Calculated properties

Formula & Symmetry & Functional & Result \\
\hline
Na$_{2}$SnF$_{6}$ & P$\bar{3}$1m & PET-MAD-S 1.6 (machine-learned potential) & elastic constant C$_{44}$ 40.94 GPa; isotropic Poisson ratio (VRH) 0.283; longitudinal sound speed in the polycrystalline material 4.641 km/s; S-wave velocity of the polycrystalline material 2.552 km/s; Debye temperature from elastic constants 356.8 K \\
LiSnAs & R-3m & SevenNet-0 (machine-learned potential) & elastic constant C$_{44}$ 15.92 GPa; isotropic Poisson ratio (VRH) 0.311; longitudinal sound speed in the polycrystalline material 3.291 km/s; S-wave velocity of the polycrystalline material 1.725 km/s; Debye temperature from elastic constants 201.2 K \\
SrRh$_{3}$Sn$_{2}$ & P6mm & PET-OMat-S (machine-learned potential) & elastic constant C$_{44}$ 60.56 GPa; isotropic Poisson ratio (VRH) 0.278; longitudinal sound speed in the polycrystalline material 4.620 km/s; S-wave velocity of the polycrystalline material 2.560 km/s; Debye temperature from elastic constants 308.0 K \\
ordered Mg$_{0.5}$Hg$_{0.5}$S & I4$_{1}$/amd & PET-OMAD-S (machine-learned potential) & elastic constant C$_{44}$ 28.99 GPa; isotropic Poisson ratio (VRH) 0.295; longitudinal sound speed in the polycrystalline material 4.330 km/s; S-wave velocity of the polycrystalline material 2.335 km/s; Debye temperature from elastic constants 290.1 K \\
ordered Ta$_{0.5}$Nb$_{0.5}$WC & P3m1 & MACE-MPA-0 (machine-learned potential) & elastic constant C$_{44}$ 66.19 GPa; isotropic Poisson ratio (VRH) 0.354; longitudinal sound speed in the polycrystalline material 5.301 km/s; S-wave velocity of the polycrystalline material 2.519 km/s; Debye temperature from elastic constants 357.9 K \\
TaW$_{7}$ & P4/mmm & GFN1-xTB (tight binding) & elastic constant C$_{44}$ 204.7 GPa; isotropic Poisson ratio (VRH) 0.291; longitudinal sound speed in the polycrystalline material 5.374 km/s; S-wave velocity of the polycrystalline material 2.916 km/s; Debye temperature from elastic constants 379.7 K \\
CdAl2SnO6 & P-3m1 & rVV10 & elastic constant C$_{44}$ 56.86 GPa; isotropic Poisson ratio (VRH) 0.282 \\
RbGaPH & P3m1 & PET-MAD-S 1.6 (machine-learned potential) & elastic constant C$_{44}$ 28.38 GPa; isotropic Poisson ratio (VRH) 0.234; longitudinal sound speed in the polycrystalline material 4.566 km/s; S-wave velocity of the polycrystalline material 2.692 km/s; Debye temperature from elastic constants 321.2 K \\
Hf4PtAg & P4/mmm & MACE-MPA-0 (machine-learned potential) & elastic constant C$_{44}$ 84.47 GPa; isotropic Poisson ratio (VRH) 0.329; longitudinal sound speed in the polycrystalline material 3.876 km/s; S-wave velocity of the polycrystalline material 1.958 km/s; Debye temperature from elastic constants 240.9 K \\
TiCoAl$_{2}$ & P4/mmm & PET-OMat-S (machine-learned potential) & elastic constant C$_{44}$ 122.3 GPa; isotropic Poisson ratio (VRH) 0.239; longitudinal sound speed in the polycrystalline material 7.079 km/s; S-wave velocity of the polycrystalline material 4.143 km/s; Debye temperature from elastic constants 569.2 K \\
MnFeAl & P4/nmm & PET-OMat-S (machine-learned potential) & elastic constant C$_{44}$ 141.0 GPa; isotropic Poisson ratio (VRH) 0.256; longitudinal sound speed in the polycrystalline material 6.720 km/s; S-wave velocity of the polycrystalline material 3.849 km/s; Debye temperature from elastic constants 559.8 K \\
Hf2PdAg & P4/mmm & MACE-MPA-0 (machine-learned potential) & elastic constant C$_{44}$ 48.29 GPa; isotropic Poisson ratio (VRH) 0.404; longitudinal sound speed in the polycrystalline material 3.579 km/s; S-wave velocity of the polycrystalline material 1.434 km/s; Debye temperature from elastic constants 180.8 K \\
Sn$_{3}$Sb$_{2}$Se$_{6}$ & P$\bar{3}$1m & PET-OMAD-S (machine-learned potential) & elastic constant C$_{44}$ 27.34 GPa; isotropic Poisson ratio (VRH) 0.313; longitudinal sound speed in the polycrystalline material 3.376 km/s; S-wave velocity of the polycrystalline material 1.760 km/s; Debye temperature from elastic constants 193.6 K \\
Sc$_{3}$IrIn$_{2}$Al$_{3}$ & P$\bar{6}$2m & PET-OMAD-S (machine-learned potential) & elastic constant C$_{44}$ 71.60 GPa; isotropic Poisson ratio (VRH) 0.258; longitudinal sound speed in the polycrystalline material 4.934 km/s; S-wave velocity of the polycrystalline material 2.820 km/s; Debye temperature from elastic constants 349.0 K \\
YTlSnI$_{6}$ & P312 & PET-OMat-S (machine-learned potential) & elastic constant C$_{44}$ 4.40 GPa; isotropic Poisson ratio (VRH) 0.322; longitudinal sound speed in the polycrystalline material 1.909 km/s; S-wave velocity of the polycrystalline material 0.979 km/s; Debye temperature from elastic constants 89.91 K \\
Co$_{2}$AgSn$_{4}$ & R$\bar{3}$m & MACE-MPA-0 (machine-learned potential) & elastic constant C$_{44}$ 37.73 GPa; isotropic Poisson ratio (VRH) 0.304; longitudinal sound speed in the polycrystalline material 4.030 km/s; S-wave velocity of the polycrystalline material 2.137 km/s; Debye temperature from elastic constants 261.8 K \\